## cubic cobalt [Fm-3m], Cu solute atom at the (111) surface, unreconstructed vicinal (332) surface, close-packed B-type steps (triangular microfacet), terrace width 11.3 Å, Cu adatom in an fcc hollow site on the terrace, one per 7.3 Å of step length
GGA-PBEsol results
magnetic moment of Cu: 0.1 μB